Calculated properties

Within r2SCAN, AlAs is found to have a shear modulus (Hill average) of 45.26 GPa, a Young's modulus (Hill average) of 113.4 GPa, an elastic constant C11 of 117.6 GPa, an elastic constant C12 of 55.97 GPa and an elastic constant C44 of 58.55 GPa. Experiment gives it a shear modulus of 44 GPa, a Young's modulus of 116 GPa, a C11 of 119.9 GPa (zincblende), a C12 of 57.2 GPa (zinc blende, 300 K) and a C44 of 57.2 GPa (zinc blende, 300 K).
tetragonal HfSnGeSiO₈ (I-4, No. 82) (superlattice with a 1 + 1 repeat) was studied in MACE-MPA-0 (machine-learned potential), where its shear modulus (Hill average) equals 61.42 GPa, its Young's modulus (Hill average) equals 166.9 GPa, its elastic constant C11 equals 357.7 GPa, its elastic constant C12 equals 210.8 GPa, its elastic constant C13 equals 121.9 GPa and its elastic constant C33 equals 233.7 GPa.
tetragonal TaTiCo₄Al₂ (P4/mmm, No. 123) (superlattice with a 1 + 1 repeat) was studied in PET-OMat-S (machine-learned potential), where its shear modulus (Hill average) equals 68.19 GPa, its Young's modulus (Hill average) equals 181.2 GPa, its elastic constant C11 equals 221.2 GPa, its elastic constant C12 equals 143.6 GPa, its elastic constant C13 equals 152.0 GPa and its elastic constant C33 equals 255.4 GPa.